Calculated properties

Hf2As (10-10) (P-62m, #189), 6.2 Å thick / HSE12 (remark: doubtful: it includes the strain energy of another functional's geometry) / E_surf 1.55 J m⁻²
ScNiSn (100) (Pnma, #62), 6.6 Å thick / r²SCAN / E_surf 1.59 J m⁻²
Pt3Bi4Te2 (10-10) (P31m, #157), 18.3 Å thick / PET-OMat-S (machine-learned potential) / E_surf 0.50 J m⁻²
IrNi3 (P4/mmm), (110) surface, 5.5 Å film / GGA-PBEsol / E_surf 2.76 J m⁻²
ZrZn3 (0001) (P6_3/mmc, #194), 6.5 Å thick / WC (remark: doubtful: it includes the strain energy of another functional's geometry) / E_surf 1.63 J m⁻²
BaCu2Al (10-10) (P6_3/mmc, #194), 11.1 Å thick / HSEsol (remark: doubtful: it includes the strain energy of another functional's geometry) / E_surf 1.06 J m⁻²
ordered Hf0.2Ti0.8C (110) (C2/m, #12), 8.8 Å thick / HSE (remark: doubtful: it includes the strain energy of another functional's geometry) / E_surf 3.76 J m⁻²
CdHgZnS3 (100) (P2_1, #4), 12.0 Å thick / GGA-PBEsol / E_surf 0.33 J m⁻²
CeRuSi3 (100) (I4mm, #107), 10.4 Å thick / HSE (remark: doubtful: it includes the strain energy of another functional's geometry) / E_surf 1.59 J m⁻²
ZrNbO4 (001) (C2/m, #12), 12.8 Å thick / r²SCAN (remark: doubtful: a missing or small moment may come from starting with too little spin, or none) / E_surf 0.86 J m⁻²
Pd7GaAs2 (100) (I4/mmm, #139), 5.9 Å thick / GGA-PBEsol / E_surf 1.30 J m⁻²
FeCoNi (001) (Pnma, #62), 7.4 Å thick / MEAM (force field) / E_surf 2.31 J m⁻²